Calculated properties

Crystal; Space group; Functional; Remark; Incompressibility [GPa]
BaFeIO6; #149; PBEsol; not the ground state; 90
ruthenium silver fluoride (RuAgF6); #163; SevenNet-0 (machine-learned potential); -; 10
CaCu3GeO12Si3; #148; r2SCAN; -; 265
Zr6ZnSb2; P-62m; MACE-MPA-0 (machine-learned potential); -; 101
strontium magnesium zinc germanide (SrMgZnGe2); #119; PBEsol; -; 55
Cd4HgS4Se; #44; PET-MAD-S 1.6 (machine-learned potential); -; 57
rhodium platinum boride (RhPt2B); #59; SevenNet-l3i5 (machine-learned potential); -; 197
BPSe4; #82; PET-OMat-S (machine-learned potential); -; 26
SrCa2Zn2; Cmmm; PBEsol; -; 26
Ga3SiCP2N; Pm; PET-OMat-S (machine-learned potential); -; 114
tungsten titanium molybdenum carbide (WTi3Mo2C6); #12; SevenNet-0 (machine-learned potential); -; 286
Cd2HgSe2Te; #44; Stillinger-Weber (force field); -; 48